1. ThMo6Te6Se2 [R-3, No. 148]: DFT-HSE06 calculated energy band gap 1.0 eV
2. ReOsB4 [Pmm2, No. 25]: DFT-r2SCAN mean atomic volume 9 Å^3/atom
3. Th3RuAsO5 [P4/nmm, No. 129]: DFT-r2SCAN mean atomic volume 16 Å^3/atom
4. GeClF [Pnma, No. 62], (1 0 1) facet: r2SCAN+D4 E_vac − E_VBM 6.9 eV
5. KNa2P9 [P1, No. 1]: DFT-HSE06 formation energy -0.3 eV atom⁻¹
6. LiMnIr6 [Fm-3m, No. 225]: DFT-r2SCAN bulk modulus K 272 GPa
7. Na4Al4Ge12Si7 [I-43m, No. 217]: DFT-r2SCAN mean atomic volume 22 Å^3/atom
8. CuZn2GaS4 [I-4, No. 82], temperature: 300: Boltzmann equation in r2SCAN isotropic average of the lattice thermal conductivity at 300 K at the r2SCAN level 15.6 W m⁻¹ K⁻¹, minimum over directions of the lattice thermal conductivity κl at 300 K from r2SCAN Boltzmann transport 15.53 W m⁻¹ K⁻¹, ratio of maximum to minimum directional lattice thermal conductivity at 300 K from the Boltzmann transport equation with the r2SCAN functional 1.02, average phonon linewidth-to-frequency ratio at 300 K from the Boltzmann transport equation with r2SCAN 2.12 %, off-diagonal share of the lattice thermal conductivity at 300 K from r2SCAN Boltzmann transport 1.01 %
9. Ca2Mg2AlON3 [P3m1, No. 156], temperature: 300, grain: 20: Boltzmann equation in PET-MAD, on a structure that the potential relaxed and DFT didn't direction-averaged κL for 20 nm grains at 300 K from the phonon BTE with an MLIP 4.94 W m⁻¹ K⁻¹
10. SrMgBeAl2N4 [P2/m, No. 10]: G0W0@r2SCAN (with r2SCAN's spin-orbit coupling added) calculated min. direct gap (G0W0, incl. SOC) 4.61 eV, calculated difference between the direct and fundamental band gaps (G0W0+SOC) 0.09 eV
11. MgCo6GaGe5 [P-6m2, No. 187], double counting: fixed, bands: r2scan, kelvin: 600: r2SCAN+DMFT at 600 K with a fixed double counting relative resistivity variation (assumed scattering rate 1/τ → 0.1/τ) 79 %
12. BeO [P6_3mc, No. 186]: DFT-r2SCAN bulk modulus K 225 GPa; vs observed: BeO (bromellite, wurtzite, P63mc): bulk modulus 212 GPa (assuming K' = 4)
13. La3Cu3Sb4 [I-43d, No. 220]: r2SCAN's bands fitted to HSE06's (with spin-orbit coupling) SOC-included HSE06 gap of the input bands 0.40 eV
14. MnSiO3 clinopyroxene: r2SCAN+U net magnetic moment μ 0.0 μB/atom
15. hexagonal HgO [P3_121, No. 152]: HSE06 with spin-orbit coupling Eg^dir − Eg (HSE06+SOC) 0.23 eV, valley splitting at the valence band maximum (HSE06) 64 meV, Rashba character of the spin texture around the conduction band minimum in HSE06 0.00 %
16. InSbTe4 [C2/m, No. 12]: r2SCAN+rVV10 formation energy -0.1 eV atom⁻¹